Computed values

cubic GaMn3Ti4 (space group Im-3m)
functional: DFT-PBEsol
density: 6.63 g/cc
signed distance to the hull of all other phases (positive above): 65 meV/atom
D(EF): 1.06 per eV per atom